First-principles data

When an O atom (bonded to 2 In and 1 Ga; 3.90 Å from the defect) at interstitial H (charge +1; as a hydroxyl; nearest metals Zn at 2.4 Å, Zn at 2.5 Å, In at 2.6 Å, Zn at 2.7 Å and Zn at 3.0 Å) in amorphous In-Ga-Zn oxide (In:Ga:Zn = 1:3:2) is calculated with r2SCAN (remark: such values missed their lab check; a learned potential made the glass), the ¹⁷O quadrupolar coupling constant C_Q is 4.79 MHz and the quadrupole asymmetry parameter η is 0.48.
We ran r2SCAN on an O atom (bonded to 1 In, 1 Ga and 1 Zn; 2.62 Å from the defect) at an O vacancy holding one H (charge +1; as H on metal; the missing O was bonded to 1 Ga and 2 Zn; nearest metals Zn at 1.9 Å, Zn at 2.1 Å, Ga at 2.1 Å, Zn at 2.8 Å and In at 3.3 Å) in InGaZnO4 with an amorphous structure (remark: such values missed their lab check; a learned potential made the glass; includes a lasting rearrangement of the glass) and found that its ¹⁷O quadrupolar coupling constant C_Q is 4.96 MHz and its quadrupole asymmetry parameter η is 0.43.